{"formula": "In4NAs3", "sg": "P3m1, trigonal", "case": "on the lattice of In4NP3", "xc": "DFT (r2SCAN)", "bulk modulus [GPa]": 94}
{"formula": "MgGa2Se2S2", "sg": "C2", "case": "on the lattice of MgAl2Se2S2", "xc": "DFT (r2SCAN)", "bulk modulus [GPa]": 46}